Calculated properties

[r²SCAN+rVV10//rev-vdW-DF2] elementary step CH2CHCHO* + * → CH2CHCO* + H* on Rh(111) (remark: the same calculation in rev-vdW-DF2 missed its lab check; the slab's lower magnetic state isn't used): activation barrier relative to the adsorbed reactant = 0.30 eV, transition-state energy relative to the gas-phase reactant = -2.26 eV
[RPBE//rev-vdW-DF2] the reaction CHCHCHCCHCH* → CHCHCHC* + C2H2* on Ru(10-11): activation barrier relative to the adsorbed reactant = 0.70 eV
[RPBE//rev-vdW-DF2] transfer of N(CH3)2 from adsorbed Al(N(CH3)2)(Me-amd) onto the Al/Ir-terminated IrAl(110) surface to leave adsorbed Al(Me-amd), Me-amd: N,N'-dimethylacetamidinate: activation barrier relative to the adsorbed reactant = 0.79 eV
[rev-vdW-DF2] elementary step CHCHCC(C)O* + * → CCHCC(C)O* + H* on Ir(211) (remark: this method missed its lab check): activation barrier relative to the adsorbed reactant = 0.85 eV
[optB88-vdW//rev-vdW-DF2] elementary step Mo(CO)2(NO)* + * → Mo(CO)2* + NO* on Mo(111) (remark: the same calculation in rev-vdW-DF2 missed its lab check): activation barrier relative to the adsorbed reactant = 0.33 eV
[RPBE//rev-vdW-DF2] ligand loss from adsorbed Al(N(CH3)3) yielding one Al adatom and adsorbed N(CH3)3 on Al-terminated RuAl(100) (remark: only an estimate, as no saddle converged): activation barrier relative to the adsorbed reactant = 0.30 eV
[optB88-vdW//rev-vdW-DF2] dissociation of adsorbed CH3C(C)CH3 into adsorbed CH3C(C)CH2 and H on the Al/Ni-terminated NiAl(110) surface (remark: the same calculation in rev-vdW-DF2 missed its lab check; the surface itself rearranges): activation barrier relative to the adsorbed reactant = 1.23 eV
[r²SCAN+rVV10//rev-vdW-DF2] reaction Al(CH3)3* → Al(CH3)2* + CH3* on Al-terminated θ-CuAl2(001) precovered with 1.6 dmap per nm², 1.83 nm² cell, dmap: 1-dimethylamino-2-propoxide (remark: the same calculation in rev-vdW-DF2 missed its lab check on clean surfaces' barriers; the layer rearranges into a higher form than its reference, and a lower one may exist): activation barrier relative to the adsorbed reactant = 0.15 eV, transition-state energy relative to the gas-phase reactant = -0.77 eV
[rev-vdW-DF2] decomposition of adsorbed Ti(NH2)(HI)I to adsorbed Ti(NH2)I and adsorbed HI on N/Ti-terminated TiN(100) (remark: this method missed its lab check; the top lies below the separated reactants or products): activation barrier relative to the adsorbed reactant = 0.12 eV
[r²SCAN+rVV10//rev-vdW-DF2] HCHO* dissociation to HCO* and H* on Mo/Si-terminated t-MoSi2(110) (remark: the same calculation in rev-vdW-DF2 missed its lab check): activation barrier relative to the adsorbed reactant = 0.64 eV, transition-state energy relative to the gas-phase reactant = -1.55 eV
[r²SCAN+rVV10//rev-vdW-DF2] loss of one H atom from adsorbed H2O to the surface, forming OH* and H*, on Si-terminated NbSi2(10-12) (remark: the same calculation in rev-vdW-DF2 missed its lab check; a lower path, on which other bonds change too, may exist): activation barrier relative to the adsorbed reactant = 0.62 eV, transition-state energy relative to the gas-phase reactant = 0.07 eV
[optB88-vdW//rev-vdW-DF2] the reaction SiCl3CH3* → SiCl2CH3* + Cl* on Cu(111) (remark: the same calculation in rev-vdW-DF2 missed its lab check): activation barrier relative to the adsorbed reactant = 0.90 eV, transition-state energy relative to the gas-phase reactant = 0.36 eV